Crystal & Symmetry & System & Method & Directionally averaged tensile surface stress [N/m] \\
\hline
Sc3SeS2 & Immm & (001) surface, ending in half a plane of ScSe over S & r2SCAN & 1.5 \\
BaBi$_{2}$ & P2$_{1}$/m, #11 & (001)-oriented surface, Bi termination above Ba & r2SCAN+rVV10 & -0.7 \\